When B4CO4 (I-4) is calculated with PBEsol, the hole mass (harmonic mean over directions) is 1.737 m_e, the shear modulus (Hill average) is 222.0 GPa, the Young's modulus (Hill average) is 517.6 GPa, the elastic constant C11 is 493.2 GPa and the elastic constant C12 is 159.1 GPa.
We ran EV93 on MgAsPN4 (Cc) (remark: doubtful) and found that its hole mass (harmonic mean over directions) is 1.849 m_e.
We ran LDA on ordered AlP0.25As0.75 (Pm) and found that its hole mass (harmonic mean over directions) is 0.314 m_e.
When ordered Hg0.4Mg0.6S (R3m) is calculated with r2SCAN, the hole mass (harmonic mean over directions) is 0.451 m_e.
We ran r2SCAN on Ag3Cl2At (Imm2) (remark: doubtful) and found that its hole mass (harmonic mean over directions) is 0.721 m_e.
When AcSr2NaTe4 (P2/m) is calculated with MS-B86bl, the hole mass (harmonic mean over directions) is 0.602 m_e.
When AlGa4As2Sb3 (Cm) is calculated with r2SCAN, the hole mass (harmonic mean over directions) is 0.108 m_e.
We ran PBEsol on In2YKI3Cl3 (P1) (remark: doubtful) and found that its hole mass (harmonic mean over directions) is 0.780 m_e.
When Hf3Pt3Ge2C (I-4m2) is calculated with HSE06 (remark: doubtful: the gap is so narrow that the bands may be inverted), the hole mass (harmonic mean over directions) is 0.183 m_e.
When aluminum arsenate (P2/c) is calculated with PBEsol (remark: doubtful), the hole mass (harmonic mean over directions) is 1.679 m_e.
We ran optB88-vdW on GaAsS4 (I-4) (remark: doubtful) and found that its hole mass (harmonic mean over directions) is 0.996 m_e.
When CdBeGe2As4 (I-4) is calculated with GLLB-SC, the hole mass (harmonic mean over directions) is 0.118 m_e.
We ran PBEsol on ZnRb2Cl2Br2 (I4/mmm) (remark: doubtful) and found that its hole mass (harmonic mean over directions) is 1.847 m_e.
We ran r²SCAN+rVV10 on Zn4SnGeO8 (F-43m) (remark: doubtful) and found that its hole mass (harmonic mean over directions) is 2.326 m_e.
When Ca7MgSeSTe6 (Pm) is calculated with r2SCAN, the hole mass (harmonic mean over directions) is 0.420 m_e and the highest zone-centre vibration of the computed cell is 289.6 cm⁻¹.
When Zn3Cd2S3Se2 (Imm2) is calculated with TASK, the hole mass (harmonic mean over directions) is 0.488 m_e.
When MgCd3Te3S (Cm) is calculated with PBEsol, the hole mass (harmonic mean over directions) is 0.237 m_e, the shear modulus (Hill average) is 14.19 GPa, the Young's modulus (Hill average) is 38.43 GPa, the highest zone-centre vibration of the computed cell is 320.2 cm⁻¹, the energy of mixing from MgCd3Te4 and MgCd3S4 in the I-42m structure is 16.19 meV/atom and the Poisson's ratio (Hill average) is 0.354.
When CoCaS2O8 (C2/m) is calculated with HISS (remark: doubtful), the hole mass (harmonic mean over directions) is 5.667 m_e.
When SnHgAg2Se2S2 (C2) is calculated with HSE06, the hole mass (harmonic mean over directions) is 0.274 m_e and the energy of mixing from Ag2HgSnS4 and Ag2HgSnSe4 in the I-42m structure is 1.158 meV/atom.
When KNa2VSe4 (I-42m) is calculated with r²SCAN-L, the hole mass (harmonic mean over directions) is 1.106 m_e.
We ran optB86b-vdW on HgCdPdRb2Cl8 (Cm) (remark: doubtful) and found that its hole mass (harmonic mean over directions) is 4.437 m_e.
We ran PBEsol on Au3AlRh2S6 (C2/m) and found that its hole mass (harmonic mean over directions) is 0.721 m_e, its shear modulus (Hill average) is 34.31 GPa, its Young's modulus (Hill average) is 93.03 GPa, its highest zone-centre vibration of the computed cell is 445.1 cm⁻¹, its energy of mixing from AuRhS2 and AuAlS2 in the R-3m structure is -30.39 meV/atom and its Poisson's ratio (Hill average) is 0.356.
When GaAlBaO4 (Cc) is calculated with r2SCAN, the hole mass (harmonic mean over directions) is 1.696 m_e, the highest zone-centre vibration of the computed cell is 893.1 cm⁻¹ and the energy of mixing from BaAl2O4 and BaGa2O4 in the Ama2 structure is 4.112 meV/atom.
When BiNa2LiBr6 (R3) is calculated with r2SCAN (remark: doubtful), the hole mass (harmonic mean over directions) is 3.118 m_e.